Calculated properties

Within r2SCAN+rVV10, the potassium thallium gallium iodide K2Tl3GaI6 (C2/m) is found to have a band centre from the valence band top (filled shells, Ga 4s) of -3.38 eV, an electrons per atom (filled shells, Ga 4p) of 1.0, an electrons per atom (filled shells, I 5p) of 5.4 and a band centre from the valence band top (filled shells, I 5p) of -1.70 eV.
Within r²SCAN, the Ti-Au-Al compound TiAu6Al2 (Fmmm) is found to have a plasma frequency of 4.33 eV, a rms Fermi velocity of 7.13 ×10⁵ m/s, a resistivity times mean free path of 19.4 ×10⁻¹⁶ Ω m², a lowest plasma frequency of 3.36 eV, a highest plasma frequency of 5.10 eV and a resistivity times mean free path along best axis of 14.3 ×10⁻¹⁶ Ω m².
the vanadium molybdenum germanide V3Mo3Ge2 (R32) was studied in r²SCAN, where its quadrupole coupling size (Mo) equals 4.01 MHz, its highest NQR line (Mo) equals 1.20 MHz, its field gradient Vzz (Ge) equals 0.32 ×10²¹ V/m², its field gradient's asymmetry (Ge) equals 0.00, its quadrupole coupling size (Ge) equals 1.52 MHz and its highest NQR line (Ge) equals 0.253 MHz.
Within r²SCAN, Nb4CS5 (C2/m) is found to have a colour CIELAB (L*) of 75, a colour CIELAB (a*) of -1, a colour CIELAB (b*) of 5 and a colour CIELAB (C*) of 5.
Within r²SCAN, the Ti-Pd-In compound TiPd12In3 (P4/mmm) is found to have a colour CIELAB (L*) of 85, a colour CIELAB (a*) of 0.00, a colour CIELAB (b*) of 6 and a colour CIELAB (C*) of 6.
LaPd2GaSi (P4/nmm) was studied in r²SCAN, where its states at the Fermi level equals 0.66 per eV per atom.
the calcium lanthanum telluride Ca3LaTe4 (I4/mmm) was studied in r2SCAN+rVV10, where its states at Fermi level with spin-orbit coupling equals 0.29 per eV per atom.
the barium iridium phosphide BaIrP (P2_13) was studied in r²SCAN, where its states at the Fermi level per eV per atom of its element (Ba 5d) equals 0.19, its states at the Fermi level per eV per atom of its element (Ir 5d) equals 0.33 and its states at the Fermi level per eV per atom of its element (P 3p) equals 0.24.
Within r²SCAN, the iridium vanadium telluride IrV2Te6 (C2/m) is found to have an electrons per atom (filled shells, Te 5p) of 4.2 and a band centre from the Fermi level (filled shells, Te 5p) of -3.35 eV.
the rubidium cadmium uranium oxide Rb4CdU3O12 (Im-3m) was studied in r²SCAN, where its electron density of states mass equals 20 m_e, its effective density of conduction states at 300 K equals 2.3e+21 per cm³, its distance to the next conduction band equals 0.00 eV, its hole mass equals 2.4 m_e, its hole density of states mass equals 11 m_e and its effective density of valence states at 300 K equals 9.1e+20 per cm³.
the palladium telluride Pd13Te3 (Fd-3m) was studied in r²SCAN, where its reflectance (450 nm) equals 46 %, its reflectance (550 nm) equals 53 %, its reflectance (633 nm) equals 59 % and its reflectance (650 nm) equals 59 %.
Within r²SCAN, the zinc beryllium selenide ZnBeSe2 (I-42d) is found to have a bulk modulus of 72 GPa.